DFT results

r2SCAN on HSE06 geometries predicts that the complex formed by an Al-site vacancy and a B substitutional on Al in wurtzite AlN in No. 186 (charge -1, spin 1, about C1 symmetry, nucleus: Al with 4 N at 1.87 to 1.93 Å, 4.72 Å from the atom with the most spin) (remark: the isotropic part lacks core polarization) has an a_iso(²⁷Al) of -13.1 MHz and a ²⁷Al anisotropic hyperfine constant b (A∥ = a + 2b) of 0.37 MHz.